Calculated properties

## ZnGa5O8 (F-43m, #216)
DFT (r2SCAN) results
density: 6.06 g/cm³
energy above competing phases: 103 meV/atom
cohesive energy: 4.64 eV/atom
states at Fermi level: 0.08 per eV per atom

## ScGeTe3 (R-3)
DFT (r2SCAN) results
density: 5.10 g/cm³
cohesive energy: 3.72 eV/atom

## CaLaBeAl3Si4 (P3m1, #156)
DFT (r2SCAN) results
density: 3.04 g/cm³
energy above competing phases: 87 meV/atom
cohesive energy: 4.25 eV/atom
states at Fermi level: 0.18 per eV per atom

## zinc-blende BeS (F-43m, #216)
DFT (r2SCAN) results
density: 2.35 g/cm³
cohesive energy: 4.59 eV/atom
observed: density = 2.36 g/cm³ (cubic, 298 K), cohesive energy = 199.7 kcal/mol

## LiBeSiAsSe2 (C222_1, #20)
DFT (r2SCAN) results
density: 3.78 g/cm³
energy above competing phases: 61 meV/atom
cohesive energy: 3.72 eV/atom

## ThSe (Fm-3m)
DFT (r2SCAN) results
density: 9.84 g/cm³
cohesive energy: 5.95 eV/atom
states at Fermi level: 0.72 per eV per atom
observed: density = 10.18 g/cm³ (NaCl type, X-ray density, X-ray diffraction)

## Ag2Au2Sn (R-3m, #166)
r2SCAN+rVV10 results
density: 12.97 g/cm³
cohesive energy: 3.42 eV/atom
states at Fermi level: 0.295 per eV per atom

## ScO2 (Immm)
DFT (r2SCAN) results
density: 3.20 g/cm³
cohesive energy: 6.26 eV/atom

## V7WO16 (Fmmm, #69)
DFT (r2SCAN) results
density: 5.50 g/cm³
energy above competing phases: 11 meV/atom
cohesive energy: 6.18 eV/atom
states at Fermi level: 0.36 per eV per atom

## Sr3PbHf4Ge4O20 (P-1, #2)
DFT (r2SCAN) results
density: 6.63 g/cm³
energy above competing phases: 2 meV/atom
cohesive energy: 6.19 eV/atom

## CoFeN2 (P-4m2, #115)
DFT (r2SCAN) results
density: 5.78 g/cm³
energy above competing phases: 134 meV/atom
cohesive energy: 4.73 eV/atom
states at Fermi level: 0.51 per eV per atom

## Tm3As2S3 (Amm2)
r2SCAN+rVV10 results
density: 7.82 g/cm³
states at Fermi level: 0.233 per eV per atom

## Ta5Sn2Ge (I4/mcm)
DFT (r2SCAN) results
density: 13.95 g/cm³
energy above competing phases: 62 meV/atom
cohesive energy: 6.35 eV/atom
states at Fermi level: 0.45 per eV per atom

## Nb4C3S2 (P-3m1, #164)
vdW-DF3-opt2 results
density: 6.44 g/cm³
energy above competing phases: 13 meV/atom
states at Fermi level: 0.22 per eV per atom

## Sc8O5N (P4/mmm)
DFT-PBEsol results
density: 4.29 g/cm³
energy above competing phases: 32 meV/atom
states at Fermi level: 0.61 per eV per atom

## TlNbI3Br3 (R3)
r2SCAN+rVV10 results
density: 5.11 g/cm³
energy above competing phases: 28 meV/atom
cohesive energy: 3.01 eV/atom

## YTiSbO6 (P312)
DFT (r2SCAN) results
density: 5.23 g/cm³
energy above competing phases: 20 meV/atom
cohesive energy: 6.00 eV/atom

## HgTe5 (P3221)
r2SCAN+rVV10 results
density: 6.97 g/cm³
energy above competing phases: 11 meV/atom
cohesive energy: 2.23 eV/atom

## Na4Zn3(AsO4)3Cl (P-43n, #218)
DFT (r2SCAN) results
density: 3.19 g/cm³
energy above competing phases: 8 meV/atom
cohesive energy: 4.03 eV/atom

## Sn2O (Imma, #74)
DFT (r2SCAN) results
density: 4.21 g/cm³
energy above competing phases: 380 meV/atom
cohesive energy: 3.68 eV/atom
states at Fermi level: 0.01 per eV per atom

## Nb2Ge (Pnma, #62)
DFT (r2SCAN) results
density: 8.36 g/cm³
cohesive energy: 6.09 eV/atom
states at Fermi level: 0.367 per eV per atom

## MgGe3N4 (P2_12_12_1, #19)
r2SCAN+rVV10 results
density: 4.90 g/cm³
energy above competing phases: 116 meV/atom
cohesive energy: 4.52 eV/atom

## YbTa2O6 (Pnma, #62)
DFT (r2SCAN) results
density: 9.46 g/cm³
energy above competing phases: -41 meV/atom
cohesive energy: 7.17 eV/atom

## LaScPd2Bi2 (R3m, #160)
DFT-PBEsol results
density: 9.24 g/cm³

## ScTaO4 (I-4m2)
DFT (r2SCAN) results
density: 6.10 g/cm³
energy above competing phases: 31 meV/atom
cohesive energy: 7.34 eV/atom

## Tl2CdZrSe4 (I-42m, #121)
r2SCAN+rVV10 results
density: 6.92 g/cm³
cohesive energy: 3.75 eV/atom

## BN (Pm-3n, #223)
DFT (r2SCAN) results
density: 1.36 g/cm³
energy above competing phases: 1497 meV/atom
cohesive energy: 5.37 eV/atom
observed: BN (c-BN, F-43m): density = 3.487 g/cm³ (298 K); BN (phase not stated): cohesive energy = 1286.9 kJ/mol, or 6.669 eV per atom (atomization enthalpy at 298 K)

## RbCuAl2Te4 (Ama2, #40)
r2SCAN+rVV10 results
density: 4.63 g/cm³
energy above competing phases: 37 meV/atom
cohesive energy: 3.45 eV/atom

## TiRu2O6 (P2_12_12, #18)
DFT (r2SCAN) results
density: 6.04 g/cm³
energy above competing phases: 45 meV/atom
cohesive energy: 5.67 eV/atom

## Na6BaSn2O6 (R-3, #148)
DFT (r2SCAN) results
density: 4.13 g/cm³
energy above competing phases: 149 meV/atom
cohesive energy: 3.71 eV/atom

## Zn2SiO4-I
DFT-PBEsol results
density: 4.25 g/cm³
energy above competing phases: -26 meV/atom
observed: density = 4 g/cm³ (willemite, specific gravity of mineral)

## ReB3 (P63/mmc)
DFT (r2SCAN) results
density: 10.99 g/cm³
energy above competing phases: 331 meV/atom
cohesive energy: 6.48 eV/atom
states at Fermi level: 0.15 per eV per atom